Simulation summary

Task: estimate the GGA-PBEsol result for CaLa2SiO6 (No. 148).
Answer: elastic Debye temperature 443.1 K

Q: What does GGA-PBEsol give for the Au-Cu-Li compound AuCu2Li (No. 119)?
A: The elastic Debye temperature is 289.6 K.